{"formula": "TlCoMn3O8", "sg": "No. 166", "xc": "Slack's formula on r2SCAN+rVV10's elastic constants", "phonon thermal conductivity at room temperature (Slack model) [W m-1 K-1]": 1.4}